* inward diffusion of O at the Cu(111) surface, 2.0 O atoms/nm², from its most stable site on the surface to that up to 2.15 Å deep: BEEF-vdW on rescaled rev-vdW-DF2 geometries ZPE-uncorrected overall barrier 1.32 eV
* antipolar orthorhombic (Pbca) Hf0.5Zr0.5O2 with In on 12.5% of the cation sites and Nb on 12.5% of the cation sites, stress-free, one quasi-random Hf12Zr12In4Nb4O64 cell: r²SCAN+rVV10 (remark: not checked against measurements) min(a_pc, b_pc, c_pc) 5.000 Å, intermediate edge length of the pseudocubic cell 5.063 Å, longest pseudocubic lattice constant 5.228 Å
* gaseous Pt(MeCp)Me2, name: dimethyl(methylcyclopentadienyl)platinum: ωB97M-V//ωB97X-D3(BJ) ΔE_relax (cation, neutral geometry → cation geometry) -0.31 eV, energy change on structural relaxation of the anion after vertical electron attachment -0.32 eV
* OH-terminated α-cristobalite SiO2(101), 4.9 single SiOH/nm², reaction O-SiMe2(NMe2)* + iPrOH → O-SiMe2(OiPr)* + HNMe2 (co-reactant's ligand exchange; following O-H* + SiMe2(NMe2)2 → O-SiMe2(NMe2)* + HNMe2; the grafted Si is bonded to one O of the surface), 1.63 nm² cell: r²SCAN+rVV10 (remark: this method missed its lab check on barriers; a higher saddle may lie on the way) E_a from the adsorbed state 1.39 eV, E_TS − E(separated reactants) 0.45 eV, reverse barrier from the adsorbed products 1.26 eV
* free-standing HfO2 slab (parent phase: polar orthorhombic Pca21, orientation: (111), cation layers: 5), polar axis c, with 1 × (O replaced by 2 F) on each face per 45 Å² cell: r²SCAN+rVV10 (remark: not checked against measurements) effective coordination number (ECoN) of cation layer 1 from the positive polar face 5.9, effective coordination number (ECoN) of cation layer 2 from the positive polar face 6.6, effective coordination number (ECoN) of cation layer 3 from the positive polar face 6.6, effective coordination number (ECoN) of cation layer 4 from the positive polar face 6.5, effective coordination number (ECoN) of cation layer 5 from the positive polar face 5.7
* gas-phase dissociative electron attachment e⁻ + GaH2(OMe) → GaH(OMe) + H⁻: PBE0-D3(BJ)//ωB97X-D3(BJ) (remark: not checked against measurements) thermodynamic threshold energy at 0 K 2.63 eV
* the gas-phase dissociative ionization e⁻ + Rh(MeCp)(CO)2 → Rh(MeCp)(CO) + CO⁺ + 2 e⁻: r²SCAN-D4//ωB97X-D3(BJ) (remark: not checked against measurements; a ground state's spin is unsure) thermodynamic threshold energy at 0 K 16.40 eV
* Nb(110) + 0.8 Cl nm⁻² (terrace), etch step *NbCl3 + *Cl → NbCl4(g) (the Nb is an adatom, and takes Cl from the terrace), 1.23 nm² cell: RPBE//r²SCAN+rVV10 (remark: not checked against measurements; a higher saddle may lie on the way) energy barrier 0.40 eV, reverse barrier from the adsorbed products 0.07 eV